PBE+D3(BJ) predicts that HgTiO2Cl2 [Pmm2] has a lowest ω_opt(Γ) (< 0 if imaginary) of -118.0 1/cm.

PBEsol predicts that wurtzite CdS [P63mc] (at 3 GPa) has a lowest ω_opt(Γ) (< 0 if imaginary) of 33.63 1/cm.